Relaxed structures from a DFT study of these cases:
- cleavage on the (001) plane of NbAs (I41md); NbAs-type structure
- the (001) surface of NbAs (I41md); NbAs-type structure, cut between atomic planes 1.97 Å apart, with Nb outermost on one side and As on the other

They can include metastable forms, forms that only their symmetry keeps from distorting, and reference structures, such as a clean host or a free molecule. Many lattices were held, and may come from another functional. Learned potentials proposed many of the starting structures, and made any amorphous part.

The crystal (NbAs), relaxed in r2SCAN with the lattice free:
{"group": "I4_1md", "cell": {"a": 3.458, "c": 11.763}, "sites": [["As", "4a", 0, 0, 0.1674], ["Nb", "4a", 0, 0, 0.7496]]}

A slab (6 As and 6 Nb atoms), relaxed in r2SCAN with the first 4 atoms held:
12
Lattice="3.4579 0 0 0 3.4579 0 0 0 28.2" pbc="T T F"
As 0 1.729 12.132
Nb 1.729 0 13.099
As 0 0 15.072
Nb 1.729 1.729 16.04
As 1.729 0 6.205
Nb 0 1.729 7.199
As 1.729 1.729 9.174
Nb 0 0 10.158
As 1.729 0 18.01
Nb 0 1.729 18.984
As 1.729 1.729 20.978
Nb 0 0 21.768

A slab (6 As and 6 Nb atoms), relaxed in r2SCAN with the first 4 atoms held:
12
Lattice="3.4579 0 0 0 3.4579 0 0 0 28.2" pbc="T T F"
As 0.001 1.729 12.132
Nb 1.73 3.458 13.099
As 0.001 3.458 15.072
Nb 1.73 1.729 16.04
As 1.729 3.458 6.207
Nb 0.002 1.729 7.201
As 1.73 1.729 9.175
Nb 0.001 3.458 10.16
As 1.733 3.458 17.986
Nb 0.004 1.729 18.946
Nb 1.734 3.458 20.744
As 0.004 1.729 21.746

The crystal (NbAs), relaxed in PBEsol with the lattice free:
{"group": "I4_1md", "cell": {"a": 3.441, "c": 11.597}, "sites": [["As", "4a", 0, 0, 0.1678], ["Nb", "4a", 0, 0, 0.7492]]}

The crystal (NbAs), relaxed in RPBE with the lattice free:
{"group": "I4_1md", "cell": {"a": 3.492, "c": 11.822}, "sites": [["As", "4a", 0, 0, 0.3324], ["Nb", "4a", 0, 0, 0.7506]]}
